{"formula": "tetragonal strontium titanate", "xc": "r2SCAN+U+rVV10", "average surface energy γ_avg of the Wulff particle [J/m2]": 1.48, "proportion of the equilibrium particle surface occupied by the dominant facet type [%]": 24, "flatness of the equilibrium crystal shape": 1, "Wulff shape elongation": 1.07, "particle sphericity from the Wulff construction": 0.97, "E_f of a 5 nm nanoparticle [eV per atom]": -3.349}
{"formula": "Rb2SbH", "sg": "I4mm", "xc": "r2SCAN+rVV10", "volume [Å³ per atom]": 41.0}
{"formula": "Ba-Mg-Al compound Ba6Mg19Al4", "sg": "F-43m", "xc": "BEEF-vdW", "total magnetic moment per atom [μ_B/atom]": 0.00}
{"formula": "mercury tantalum oxide Hg2Ta2O7", "sg": "Fd-3m", "case": "(2 1 0)-oriented surface", "xc": "r²SCAN", "remark": "may be polar", "γ_surf [J/m2]": 1.25}
{"formula": "ruthenium zirconium silicide Ru2ZrSi", "sg": "Fm-3m", "case": "(3 3 1)-oriented surface", "xc": "r²SCAN", "γ_surf [J/m2]": 2.53}
{"formula": "Ba2CdHfO5", "sg": "Pmma", "xc": "HSE06", "calculated band-gap energy [eV]": 2.30}
{"formula": "CaAg2GeS4", "sg": "I-42m", "case": "face: (0 0 1)", "xc": "r²SCAN", "γ_(001) for the most stable termination [J/m2]": 0.28}
{"formula": "carbon dioxide-V", "xc": "perturbation theory for the dielectric response (r2SCAN)", "high-frequency relative permittivity used in polaron modelling": 3.10}
{"formula": "La17GdO24Cl6", "sg": "P2/m", "xc": "r²SCAN", "volume [Å³ per atom]": 19.4}
{"formula": "silver vanadium sulfide Ag3VS4", "sg": "P-43m", "xc": "HSE06", "calculated band-gap energy [eV]": 0.62}
{"formula": "ruthenium aluminum germanide Ru2AlGe", "sg": "Fm-3m", "xc": "r²SCAN", "E_form [eV per atom]": -0.51}
{"formula": "Bi2GeS4", "sg": "R-3m", "xc": "r2SCAN+rVV10", "bulk modulus K [GPa]": 40}
{"formula": "(1 1 0) schafarzikite-type zinc antimonite surface", "xc": "r²SCAN", "ionization potential [eV]": 6.35}
{"formula": "lead zirconium oxide Pb2ZrO6", "sg": "P42/mnm", "xc": "r²SCAN", "mass density [g/cm^3]": 8.12, "E_hull (compound itself excluded from the hull) [meV atom⁻¹]": 46, "cohesion energy [eV per atom]": 5.00}
{"formula": "RbGd2AlTa2O10", "sg": "P21/c", "xc": "r2SCAN+rVV10", "mass density [g/cm^3]": 7.52, "E_hull (compound itself excluded from the hull) [meV atom⁻¹]": 22, "cohesion energy [eV per atom]": 7.01}
{"formula": "Cs8Zn11GeS16", "sg": "P1", "case": "Li_Zn", "xc": "the study of a defect (r2SCAN, against HSE06's band edges, with one trapped carrier's self-interaction removed)", "formation energy of the dopant with the Fermi level at midgap [eV]": -0.23}
{"formula": "GeSi9", "sg": "R3m", "xc": "r2SCAN for the defects, against the other code's G0W0 band edges", "p-type pinning energy E_pin(p) − E_VBM(G₀W₀) [eV]": -1.00, "n-type dopability limit EC − EF (EC from one-shot GW) [eV]": -1.72}
{"formula": "(2 2 -1) YbGa7Al7SiAs16 surface", "sg": "C2", "xc": "r²SCAN", "γ_surf [J/m2]": 0.71}
{"formula": "NaGeB3", "sg": "Cmcm", "xc": "DD-r2SCANH with spin-orbit coupling", "difference between the lowest direct and fundamental band gaps (E_dir − Eg) in DD-r2SCANH [eV]": 0.00}
{"formula": "nickel zinc silicide Ni8Zn3Si13", "sg": "R-3", "case": "H_i", "xc": "r²SCAN", "interstitial hydrogen binding energy [eV]": -0.95, "partial atomic volume of a single added H atom [Å^3]": 3.3, "change in total magnetic moment of the cell on adding one H atom [Bohr magnetons]": 0.00}
{"formula": "CaB2O4", "sg": "P63", "case": "(20-21) surface", "xc": "r²SCAN", "γ_surf [J/m2]": 1.15}
{"formula": "Hf2HS", "sg": "P4/nmm", "xc": "r2SCAN+rVV10", "G-modulus [GPa]": 87, "Young's modulus [GPa]": 212}
{"formula": "iron nickel telluride FeNi2Te", "sg": "Cmcm", "xc": "r²SCAN", "G-modulus [GPa]": 24, "Young's modulus [GPa]": 65}
{"formula": "(1 1 1) chalcopyrite copper gallium diselenide surface", "xc": "r²SCAN", "remark": "may be polar", "γ_surf [J/m2]": 0.59}